We ran r2SCAN+rVV10 on 119Sn Mössbauer spectroscopy of SnCuTl2Br5 (Cmc2_1) and found that its Sn isomer shift relative to CaSnO3 or SnO2 is 4.06 mm/s, its ΔEQ(Sn) is 0.55 mm/s, its electric field gradient Vzz at Sn is -6.58 ×10²¹ V/m² and its electric field gradient asymmetry η at the tin nucleus is 0.18.

When SnCaNa2Te4 (P2/m) is calculated with r2SCAN+rVV10, the ΔEf is -0.93 eV/atom.